Calculated properties

compound & space group & system & theory & ideal tensile strength along ⟨100⟩ [GPa] & strain at ultimate tensile strength (UTS) [%] \\
\hline
MoRe₂Ti & Fm3̄m, cubic & along: 1 0 0 & r2SCAN & 30.3 & 12 \\